Simulation summary

Pd on Hf's site in monoclinic HfO2 [P21/c] (net spin 0 μB at charge 0 and 1 μB at charge -1) was studied in DD-r²SCAN (remark: the host also self-traps holes; such values missed their lab check), where its vertical emission energy if radiative (hole capture at charge -1) equals 1.40 eV and its vertical photoionization energy (hole release from charge 0) equals 3.92 eV.